DFT results

[r2SCAN meta-GGA] RbK2TbCl6 in R3 (remark: without LO-TO splitting): highest phonon wavenumber at q = 0 (without LO–TO splitting) = 269 cm-1
[r2SCAN+rVV10] AgBi2Se3Cl in P21/m (remark: without LO-TO splitting): highest phonon wavenumber at q = 0 (without LO–TO splitting) = 196 cm-1
[r2SCAN+rVV10] Sn2O3 (tin sesquioxide) in Pmn21 (remark: without LO-TO splitting): highest phonon wavenumber at q = 0 (without LO–TO splitting) = 750 cm-1
[DFT (PBEsol)] lead lanthanum lutetium sulfide PbLaLuS4 in Pnma (remark: without LO-TO splitting): highest phonon wavenumber at q = 0 (without LO–TO splitting) = 313 cm-1
[r2SCAN meta-GGA] BaLaGaO4 in I4mm (remark: without LO-TO splitting): highest phonon wavenumber at q = 0 (without LO–TO splitting) = 583 cm-1
[r2SCAN+rVV10] RbNa2Nb3O9 in Pmc21 (remark: without LO-TO splitting): highest phonon wavenumber at q = 0 (without LO–TO splitting) = 923 cm-1
[r2SCAN+rVV10] La2Te2S in Cmc21 (remark: without LO-TO splitting): highest phonon wavenumber at q = 0 (without LO–TO splitting) = 258 cm-1
[r2SCAN meta-GGA] NaCoC4O4 in P-43m (remark: without LO-TO splitting): highest phonon wavenumber at q = 0 (without LO–TO splitting) = 2045 cm-1
[r2SCAN meta-GGA] KTaO3 in Pm-3m (remark: without LO-TO splitting): highest phonon wavenumber at q = 0 (without LO–TO splitting) = 531 cm-1; vs experiment: highest zone-centre phonon = 838 cm⁻¹ (cubic perovskite, 232 K, infrared reflectance)
[r2SCAN meta-GGA] CsNaHfF6 in F-43m (remark: without LO-TO splitting): highest phonon wavenumber at q = 0 (without LO–TO splitting) = 583 cm-1
[r2SCAN meta-GGA] sodium tin phosphide NaSnP in P63mc (remark: without LO-TO splitting): highest phonon wavenumber at q = 0 (without LO–TO splitting) = 323 cm-1
[r2SCAN meta-GGA] Pb2PaO4Cl in P4/mmm (remark: without LO-TO splitting): highest phonon wavenumber at q = 0 (without LO–TO splitting) = 582 cm-1